Calculations on polar orthorhombic (Pca21) ZrO2 with In on 12.5% of the cation sites and Ta on 12.5% of the cation sites (zero external stress, random alloy modelled by one Zr24In4Ta4O64 SQS) with LDA (remark: not checked against measurements) yield a mean optical permittivity of 5.54.